Calculated properties

At the r2SCAN level, N at the asymmetric 52.2° grain boundary (3 -4 0)/(2 -11 10) (Σ75) in fcc Cu (lowest-lying configuration found, 2.09 solute atoms nm⁻²) (remark: not checked against measurements) shows an E_seg relative to the most stable site in bulk Cu, averaged per solute atom (negative if bound) of -0.79 eV.